According to r2SCAN meta-GGA, Ni3SeS2 (Imm2) has an E_f of -0.36 eV/atom.
At the r2SCAN meta-GGA level, TaZr3Sc3N8 (R-3m) shows an E_f of -1.90 eV/atom.
According to r2SCAN+rVV10, PtNiS2Br2 (P-3m1) has an E_f of -0.56 eV/atom.
At the r2SCAN meta-GGA level, CoErB2 (Pnma) shows an E_f of -0.56 eV/atom.
At the r2SCAN+rVV10 level, dicopper sulfide (Pn-3m) shows an E_f of -0.08 eV/atom. In the lab, Cu2S (phase not stated) shows a formation enthalpy of -79.5 kJ/mol, or -0.2747 eV/atom (298 K).
According to r2SCAN meta-GGA, Zr5YN6 (C2/m) has an E_f of -1.94 eV/atom.
According to r2SCAN+rVV10, MoNb2Sb2AsTe4 (I-42m) has an E_f of -0.32 eV/atom.
According to r2SCAN meta-GGA, Zr9S2 (P21/c) has an E_f of -0.61 eV/atom.
According to HSE06 hybrid DFT, RbZnAuTe2 (Pbcm) has an E_f of -0.68 eV/atom.
According to r2SCAN meta-GGA, CuCaLiGeS4 (Pc) has an E_f of -1.11 eV/atom.
According to r2SCAN meta-GGA, VLiK2O4 (Pbca) has an E_f of -2.40 eV/atom.
According to r2SCANh, Ti4Hg3SrO12 (R3) has an E_f of -2.46 eV/atom.
At the r2SCAN+U level, vanadium(III) oxyfluoride (P21/m) shows an E_f of -2.82 eV/atom.
According to r2SCAN meta-GGA, V2HfPbO8 (P-1) has an E_f of -2.65 eV/atom.
According to r2SCAN meta-GGA, Ir3Ba2O9 (I23) has an E_f of -1.59 eV/atom.
According to DFT (PBEsol), V4Li5N8 (P1) has an E_f of -0.89 eV/atom.
According to r2SCAN meta-GGA, Y2Ba3O6 (I4/mmm) has an E_f of -3.24 eV/atom.
At the r2SCAN meta-GGA level, Tm5As2S4 (P2/m) shows an E_f of -2.16 eV/atom.
According to r2SCAN meta-GGA, SnCo4MnZr2Sb2 (P3m1) has an E_f of -0.42 eV/atom.
At the r2SCAN+rVV10 level, Ge4Re3Te3 (Im-3m) shows an E_f of 0.10 eV/atom.
At the r2SCAN meta-GGA level, WRe14Ru (P-6m2) shows an E_f of 0.01 eV/atom.
At the HSE06 hybrid DFT level, CsRbZnSiTe4 (C2/c) (no spin) shows an E_f of -0.73 eV/atom.
At the HSE06 hybrid DFT level, Th3GeO8 (P4/nbm) shows an E_f of -3.44 eV/atom.
According to r2SCAN meta-GGA, AlGe (Pmma) has an E_f of 0.08 eV/atom.
According to r2SCAN+rVV10, Tl3AsS3 (P213) has an E_f of -0.39 eV/atom.
According to r2SCAN meta-GGA, BiIrTe6 (R-3) has an E_f of -0.12 eV/atom.
According to r2SCAN meta-GGA, Mg7Sc2N (P-3m1) has an E_f of -0.43 eV/atom.
At the rev-vdW-DF2 level, ordered SiAs0.5P0.5 (R3m) shows an E_f of -0.09 eV/atom.
At the DFT (PBEsol) level, Ge2Te3 (R-3m) shows an E_f of -0.04 eV/atom.
According to r2SCAN meta-GGA, BiCs2Sb (P212121) has an E_f of -0.58 eV/atom.
According to r2SCAN+rVV10, W(TeO3)3 (P63) has an E_f of -1.45 eV/atom.
According to OFR2, NiFe4 (I4/m) has an E_f of 0.01 eV/atom.